## Cr2Pd2C (chromium palladium carbide), film with its surfaces parallel to the (10-11) planes, about 7 Å thick (on the ordered crystal's own axes), with Fe for the outermost Cr
HSE06 hybrid DFT results
calculated band gap: 0.00 eV

## intermetallic VNi in #129, Co_Ni center, 1 in 16
SevenNet-l3i5 (machine-learned potential) results
substitution energy: -0.01 eV

## CaPb2Br6, neutral Pb vacancy in a sheet, 27-atom cell
N12 results
electron affinity: 6.17 eV

## TaWSSe3 in #187, Bi_Ta center, 1 in 6
DFT-LDA results
density of states within about 0.4 eV of the Fermi level: 0.326 states/eV per atom

## CdZnS2 (cadmium zinc sulfide) in #119
HSE06 hybrid DFT results
calculated widest gap near the Fermi level: 2.515 eV
calculated gap between filled and empty levels: 2.515 eV

## intermetallic Mg8Pt2Bi3 in #65, (1 1 0) slab, 15.3 Å film
BLYP results
remark: doubtful: it includes the strain energy of another functional's geometry
surface energy: 0.47 J/m2

## TiIrSi in P-6m2
r2SCAN meta-GGA results
elastic constant C33: 345.5 GPa
elastic constant C44: 74.45 GPa
Poisson's ratio (Hill average): 0.327
longitudinal speed of sound in a polycrystal: 5.718 km/s
transverse speed of sound in a polycrystal: 2.901 km/s
elastic Debye temperature: 398.5 K

## HgP2 in P43212, (001) surface, 9.8 Å film
DFT (PBEsol) results
surface energy: 0.41 J/m2